ReSeS (P2/m, No. 10); PBEsol (remark: doubtful: it includes the strain energy of another functional's geometry); ΔE_f: -0.43 eV/atom
Y3Au2Ga (P4/mmm); rMS-RPBEl; ΔE_f: -0.84 eV/atom